hydroxylated monoclinic HfO2(-111), with 2.3 terminal OH, 2.3 bridging OH and 2.3 H2O per nm², Ta atom (in C8H24N4Ta; bonded to 4 N, and to 2 O of the surface) of the adsorbed product of the step O-H* + Ta(NMe2)5 → O-Ta(NMe2)4* + HNMe2, coverage 0.76 per nm² | PBEsol ΔSCF on r²SCAN+rVV10 geometries (remark: not checked against measurements; the product may have lower forms; less sure for a transition metal in a compound) | core-level Ta 4f7/2 binding-energy shift (relative to Ta bonded to 5 N in gaseous Ta(NMe2)5): 0.75 eV
amorphous Ta2O5 with 4.7 OH per nm², Ta atom (in C12H29N3Ta; bonded to 3 N, and to 2 O of the surface) of the adsorbed product of the step O-H* + Ta(NtBu)(NEt2)3 → O-Ta(NtBu)(NEt2)2* + HNEt2, coverage 0.79 per nm² | HSE06 ΔSCF on r²SCAN+rVV10 geometries (remark: its lab check passed, but had no case like this; one small patch, and a learned potential made the glass; the surface is metastable, as it has a lower form; the product may have lower forms; less sure for a transition metal in a compound) | core-level Ta 4f7/2 binding-energy shift (relative to the substrate's own line): -2.95 eV
bare cubic TaN(100), distorted, surface Ta atom (bonded to 5 N, and to F of the adsorbate; 0.6 Å below the adsorbate-free surface's top heavy atom; one of 2 alike) beside intact adsorbed BF3, coverage 0.65 per nm² | r²SCAN ΔSCF on r²SCAN+rVV10 geometries (remark: its lab check passed, but had no case like this; the thin slab distorts; the surface is metastable, as it has a lower form; the slab is probably too thin, so it may be 0.4 eV off) | core-level Ta 4f7/2 binding-energy shift (relative to the substrate's own line): -0.07 eV | initial-state part of the Ta 4f7/2 shift (relative to the substrate's own line): -0.19 eV | final-state (screening) part of the Ta 4f7/2 shift (relative to the substrate's own line): 0.12 eV
adsorbate-free Ru (0001) facet, Ta atom (bonded to 4 N, and to Ru of the surface) of intact adsorbed Ta(NtBu)(NEt2)3, adsorbed at a surface density of 0.63 × 10¹⁴ per cm² | r²SCAN ΔSCF on r²SCAN+rVV10 geometries (remark: not checked against measurements; less sure for a transition metal in a compound) | core-level Ta 4f7/2 binding-energy shift (relative to Ta bonded to 4 N in gaseous Ta(NtBu)(NEt2)3, after adding the adsorbate-free surface's work function): -0.26 eV | initial-state part of the Ta 4f7/2 shift (relative to Ta bonded to 4 N in gaseous Ta(NtBu)(NEt2)3, after adding the adsorbate-free surface's work function): 2.18 eV | final-state (screening) part of the Ta 4f7/2 shift (relative to Ta bonded to 4 N in gaseous Ta(NtBu)(NEt2)3, after adding the adsorbate-free surface's work function): -2.44 eV